* cubic Cu (copper) (Fm$\bar{3}$m), F_Cu + N_i defect complex, 108-site cell, 2.62 Å separation, no common host neighbours, N with 5 Cu neighbours: PBEsol on rescaled r2SCAN geometries (remark: not checked against measurements) binding energy (positive if they attract) 0.281 eV
* F⁻-mediated aqueous Si–N bond hydrolysis in the Si(NH$_{2}$)$_{2}$F-NHSiH$_{3}$ cluster model of SiN_x, with 3 extra explicit solvent waters and 1 molar etchant, a second alternative (associative) to the lowest-lying pathway found: r2SCAN-D4/SMD//B3LYP-D4 (remark: this method missed its lab check; ωB97M-V's Si-N barriers are far below those from measured etch rates) Gibbs energy barrier at 25 °C (largest rise from the reactants or any minimum reached first) 63.6 kJ/mol